rev-vdW-DF2 predicts that CH2 on Si-precovered (15.7 nm⁻²), Si-terminated TaSi2(10-12) (periodic surface cell of 1.53 square nanometres) (remark: the layer has a lower arrangement that the search missed; the layer is metastable) has a minimum bond length from adsorbed-species carbon to surface silicon of 1.90 Å and an intra-adsorbate C–H bond length of 1.10 Å.
rev-vdW-DF2 predicts that CHCHCH adsorbate on delta-Ni2Si(100) indexed with b < a < c, Ni termination, precovered with Si at 19.1 nm⁻² (periodic surface cell of 1.05 square nanometres) (remark: the surface itself rearranges; the layer rearranges into a lower form than its reference; an adsorbed state may be short-lived) has a minimum bond length from adsorbed-species carbon to surface silicon of 1.86 Å, an intra-adsorbate C–H bond length of 1.10 Å and a d_max(C-C) within the adsorbate of 1.49 Å.
rev-vdW-DF2 gives HCN adsorbed on Si-terminated NbSi2(10-12) precovered with 3.9 Cl per nm² (periodic surface cell of 1.53 square nanometres) a minimum bond length from adsorbed-species carbon to surface silicon of 1.86 Å, a minimum bond length from adsorbed-species carbon to surface niobium of 2.35 Å, a minimum bond length from adsorbed-species nitrogen to surface silicon of 1.82 Å, a minimum bond length from adsorbed-species nitrogen to surface niobium of 2.29 Å, an intra-adsorbate C–H bond length of 1.09 Å and an intra-adsorbate C–N bond length of 1.40 Å.